Formula  Space group  Method  Remark  Formation energy [eV/atom]
Hg2Ge2SeS  Fmm2  LDA  doubtful: it includes the strain energy of another functional's geometry  -0.07
tetragonal Pd8Hf  I4/mmm, #139  vdW-DF-C09  -  -0.46
ZrNiGe2  P4/nmm  MS-B86bl  doubtful: it includes the strain energy of another functional's geometry  -0.65
tetragonal NiPt6Os  P4/mmm, #123  PET-OMat-S (machine-learned potential)  -  0.03
monoclinic ordered K1.5Rb1.5H2F  C2, #5  HSE06  -  -1.05
monoclinic Al2Te5  C2/c, #15  r2SCAN+rVV10  -  -0.38
orthorhombic ordered BaSe0.4S0.4Te0.2  Immm, #71  r2SCAN  -  -2.32
hexagonal PdBaO3  P63/mmc, #194  WC  -  -1.65
Hf2ZrNi4As4  I-42m  MACE-MPA-0 (machine-learned potential)  -  -0.67
Ti4AuAsO2  P-6m2  revTPSS  doubtful: it includes the strain energy of another functional's geometry  -1.54
trigonal ordered Mo0.25W0.75S1.75Te0.25  P3m1, #156  HSE06+D3(BJ)  -  -0.89
orthorhombic ordered ScFe2Si0.5Ge0.5C  Amm2, #38  PET-OMat-S (machine-learned potential)  -  -0.46